Simulation summary

* matlockite-type bismuth(III) oxyiodide: rVV10 calculated lowest direct bandgap 1.646 eV; vs measured: smallest direct gap = 1.94 eV (298 K, optical absorption)
* WSnO4 (space group Pnna): MS1 calculated lowest direct bandgap 1.556 eV; vs measured: WSnO4 (β, P213): optical gap = 2.91 eV (powder, microcubes)
* calcium scandium oxide (space group Pnma, No. 62), under uniaxial strain of +3% in the [010] direction: PBE0 calculated lowest direct bandgap 5.951 eV
* Zn$_{3}$MgSTe$_{3}$ (space group Amm2, No. 38), ε = +2% along [100], all other strain components zero: hybrid DFT (HSE06) calculated lowest direct bandgap 1.404 eV, directional harmonic mean hole mass ⟨1/m$_{h}$*⟩⁻¹ 0.370 m_e, E(ε) − E(0) 2.652 meV per atom, applied uniaxial stress (σ > 0 for tension) 1.486 GPa
* C$_{18}$H$_{14}$N$_{2}$S$_{4}$ (space group P2$_{1}$/c, No. 14), +1% (100) biaxial strain, out-of-plane dimension fixed: DD-r2SCANH calculated lowest direct bandgap 4.106 eV
* strontium nickelate (space group P6$_{3}$mc, No. 186): hybrid DFT (HSE06) calculated lowest direct bandgap 3.135 eV
* ethenetetracarbonitrile (space group P2$_{1}$/c, No. 14), at a pressure of 6 GPa: HSE06+D3 calculated lowest direct bandgap 2.615 eV
* RbCl$_{3}$ (space group R-3m, No. 166): GW (G0W0 from PBE) calculated lowest direct bandgap 6.219 eV
* RbNCO (space group R3m, No. 160), lattice parameters set to KNCO values: DD-RSH-CAM calculated lowest direct bandgap 9.151 eV
* ScYH$_{2}$ClI$_{3}$ (space group P3m1, No. 156): HSE06+D3 calculated lowest direct bandgap 3.078 eV
* SnCs$_{2}$ClBr$_{5}$ (space group I4mm, No. 107): r2SCAN+rVV10 calculated lowest direct bandgap 1.747 eV
* Sr2Ca2Sb2Te (space group I4/mmm): DFT-LDA calculated lowest direct bandgap 0.388 eV
* ZnPb$_{2}$S$_{3}$ (space group I4/mmm, No. 139): DFT-LDA (remark: doubtful: the gap is so narrow that the bands may be crossed or inverted) calculated lowest direct bandgap 0.699 eV
* lithium metatantalate (space group Cmmm, No. 65): DFT (r2SCAN) calculated lowest direct bandgap 3.417 eV; vs measured: LiTaO3 (R3c): smallest direct gap = 4.9 eV (298 K)
* Pb$_{4}$GeS$_{2}$Se$_{3}$ (space group R-3m, No. 166), lattice parameters set to Pb$_{4}$SnS$_{2}$Se$_{3}$ values: DFT (r2SCAN) calculated lowest direct bandgap 0.657 eV
* In$_{2}$MgSiN$_{4}$ (space group I-42m, No. 121): hybrid DFT (HSE06) calculated lowest direct bandgap 2.676 eV
* Li2PtH6 (space group Fm-3m), -2% uniaxial strain along [110]: hybrid DFT (HSE06) calculated lowest direct bandgap 5.488 eV, E(ε) − E(0) 0.827 meV per atom, applied uniaxial stress (σ > 0 for tension) -1.401 GPa
* Ag$_{2}$SrGeS$_{2}$Se$_{2}$ (space group P1, No. 1), (010) biaxial strain, ε = -1%: B3LYP calculated lowest direct bandgap 1.535 eV
* AlGaSc$_{2}$N$_{4}$ (space group I-4, No. 82): GW (G0W0 from HSE06) calculated lowest direct bandgap 4.419 eV
* PdCs$_{2}$F$_{3}$Br (space group Amm2, No. 38), (001) biaxial strain, ε = -1.5%: HSE12s calculated lowest direct bandgap 3.758 eV
* PbSi5Ge6 (space group C222): hybrid DFT (HSE06) calculated lowest direct bandgap 0.762 eV
* C$_{8}$H$_{6}$S$_{2}$ (space group P2$_{1}$/c, No. 14): TASK calculated lowest direct bandgap 3.147 eV
* PbMgCd$_{4}$Se$_{4}$Te$_{2}$ (space group Pmm2, No. 25), at a pressure of 3 GPa: DD-r2SCANH calculated lowest direct bandgap 2.308 eV
* V$_{2}$Mg$_{3}$Se$_{8}$ (space group R-3m, No. 166): optB86b-vdW calculated lowest direct bandgap 0.457 eV
* zirconium disulphide (space group P6$_{3}$mc, No. 186), (0001) biaxial strain, ε = -0.5%: DSH calculated lowest direct bandgap 2.738 eV
* InAl3P3As (space group P3m1): hybrid DFT (HSE06) calculated lowest direct bandgap 2.430 eV, Hill-averaged shear modulus G$_{H}$ 44.02 GPa, E$_{Hill}$ 111.8 GPa, second-order elastic constant C$_{11}$ 144.5 GPa, second-order elastic constant C$_{12}$ 55.02 GPa, second-order elastic constant C$_{13}$ 40.57 GPa
* Pb$_{2}$LiNaCl$_{6}$ (space group R3, No. 146), lattice parameters set to NaLiSn$_{2}$Cl$_{6}$ values: DD-RSH-CAM calculated lowest direct bandgap 6.063 eV
* SrSnS2 (space group Amm2): rev-vdW-DF2 calculated lowest direct bandgap 0.743 eV
* Hg$_{5}$Pb$_{3}$S$_{8}$ (space group P3m1, No. 156): CAM-B3LYP calculated lowest direct bandgap 3.476 eV
* AlGa$_{3}$In$_{2}$As$_{6}$ (space group C222, No. 21), (001) biaxial strain, ε = +3%: TM calculated lowest direct bandgap 0.328 eV
* HgSrKSb (space group P-43m, No. 215): hybrid DFT (HSE06) calculated lowest direct bandgap 1.458 eV, directional harmonic mean hole mass ⟨1/m$_{h}$*⟩⁻¹ 0.398 m_e
* magnesium metavanadate (space group C2/m, No. 12): B3LYP calculated lowest direct bandgap 4.497 eV